Crystal  Symmetry  Case  Method  Remark  Result
delta-TiH₂(110) slab  Fm-3m  13.9 Å thick  r²SCAN  -  surface energy 1.7 J/m2
AuNi₂  C2/m  -  GGA-PBE  -  average volume per atom 13 Å^3/atom
ScSbSTe₂  Cm  2D sheet, 2-layer stack  GGA-PBE  doubtful  work function φ 4.6 eV
ordered Ge₁.₅Si₁.₅N₄  C2  neutral point defect Ge_Si (site 2 of 2), relative to the pure elements, supercell of 28 atoms  GGA-PBEsol  -  ΔE_f 2.3 eV
InGaBP3  P3m1  -  PW91  doubtful: the gap is so narrow that the bands may be inverted  CBM effective mass 0.14 m0
In4AlAs2Sb3  R3m  (11-20) surface, 6.8 Å film  HSEsol  -  ionization energy 5.2 eV
LiMg2Sn  Cm  (010) surface, 4.9 Å film  DFT-LDA  -  calculated E_gap 0.0 eV
C15 Zn₂Hf  -  neutral point defect V_Zn, 24-atom cell, Zn-rich growth conditions  PET-OMAD-S (machine-learned potential)  -  ΔE_f 1.9 eV
FeSi  -  (001)-oriented film, thickness t ≈ 9 Å  GGA-PBE  doubtful  work function φ 4.4 eV
ordered Sn₀.₂Si₀.₃Ge₀.₅  Cm  point defect Al_Sn (site 2 of 2), 1 of 6 replaced  DFT-LDA  doubtful: it includes the strain energy of another functional's geometry  substitution energy -0.2 eV
Al₃PAs₂(11-20) slab  P3m1  9.9 Å thick  GGA-PBE  -  electron affinity (EA) 4.6 eV
AlGaInN₃(001) slab  P2₁  4.9 Å thick  DFT-LDA  -  average nearest-neighbor distance 1.854 angstrom; distance between the top and bottom atomic planes of the slab 3.495 angstrom; minimum interatomic distance 1.779 angstrom